Simulation summary

Compound & System & Functional & Remark & Change in transition-state energy from the clean surface, with both energies relative to the gas [eV] \\
\hline
the reaction (CH3)2NNH2* → CH3N(CH2)NH2* + H* on Rh(111) precovered with 2.5 Me-amd per nm² & 1.57 nm² cell, Me-amd: N,N'-dimethylacetamidinate & optB88-vdW//rev-vdW-DF2 & the same calculation in rev-vdW-DF2 missed its lab check on clean surfaces' barriers; the clean surface's cell may differ in width & 0.53 \\